[DFT (r2SCAN)] Ti3Ni3GaSi2 [P-62m]: net magnetic moment μ = 0.00 μB per atom
[DFT (r2SCAN)] Li5PtO6 [C2/m]: net magnetic moment μ = 0.00 μB per atom
[DFT (r2SCAN)] Tm2NiGe6 [Amm2] (remark: 4f moments left out): net magnetic moment μ = 0.00 μB per atom
[DFT (PBE)] Li4Ta5Os4Al3 [I-42m]: net magnetic moment μ = 0.00 μB per atom
[DFT (r2SCAN)] LiV3O6 [R3]: net magnetic moment μ = 0.40 μB per atom
[DFT (r2SCAN)] lithium potassium tungstate [P63]: net magnetic moment μ = 0.00 μB per atom
[r2SCAN+U] NiFeF6 [C2/m]: net magnetic moment μ = 0.25 μB per atom
[DFT (r2SCAN)] PdPtB [Fdd2]: net magnetic moment μ = 0.00 μB per atom
[r2SCAN+rVV10] CuPt2AuS3 [Imma]: net magnetic moment μ = 0.00 μB per atom
[r2SCANh] CuCrO(PO4) [C2/c]: net magnetic moment μ = 0.25 μB per atom
[DFT (r2SCAN)] Rb2HgTe [Fm-3m]: net magnetic moment μ = 0.00 μB per atom
[rev-vdW-DF2] alpha-BiB3O6 [C2]: net magnetic moment μ = 0.00 μB per atom